Calculated properties

Within r2SCAN, Mn<sub>5</sub>Co<sub>6</sub>Si (space group Immm) is found to have a magnetization of 1.81 T and a spin polarization at the Fermi level of 100 %.
NiRhPt<sub>14</sub> (space group Amm2) was studied in r2SCAN, where its magnetization equals 0.32 T and its spin polarization at the Fermi level equals -9 %.
Co<sub>2</sub>Ni<sub>3</sub>Pt<sub>3</sub> (space group Pmmm) was studied in r2SCAN, where its magnetization equals 0.91 T and its spin polarization at the Fermi level equals -63 %.
Cs<sub>2</sub>AgGdBr<sub>6</sub> (space group Fm-3m) was studied in r2SCAN+rVV10, where its magnetization equals 0.23 T.
UCe$_2$Rb$_2$Se$_6$ (space group C2/m, #12) was studied in r2SCAN+rVV10, where its magnetization equals 0.12 T.
Fe5Co6Al (space group Immm) was studied in r2SCAN, where its magnetization equals 2.10 T and its spin polarization at the Fermi level equals 47 %.
K<sub>2</sub>PtPuO<sub>6</sub> (space group Fm-3m) was studied in r2SCAN, where its magnetization equals 0.17 T and its spin polarization at the Fermi level equals 100 %.
Cs3Ce3MnS8 (space group R-3m) was studied in r2SCAN+rVV10, where its magnetization equals 0.15 T and its spin polarization at the Fermi level equals 100 %.